low quartz (SiO2), technetium-on-silicon substitution, charge 0, spin 1/2, about C2 symmetry, nucleus: Tc with 4 O at 1.85 to 1.86 Å, part of the defect and with the most spin by DD-PBE0 on HSE06 geometries (remark: transition-metal guests' couplings missed their lab check; the ground state is unsure; the orbital term is left out, and may be large) => isotropic ⁹⁹Tc hyperfine coupling a -545 MHz, technetium-99 anisotropic hyperfine coupling b (A∥ = a + 2b) -135 MHz
m-ZrO2, technetium-on-zirconium substitution, charge 0, spin 3/2, about C1 symmetry, nucleus: Tc with 6 O at 1.94 to 2.16 Å, part of the defect and with the most spin by DD-PBE0 on HSE06 geometries (remark: transition-metal guests' couplings missed their lab check; the orbital term is left out, and may be large) => isotropic ⁹⁹Tc hyperfine coupling a -339 MHz, technetium-99 anisotropic hyperfine coupling b (A∥ = a + 2b) 7.96 MHz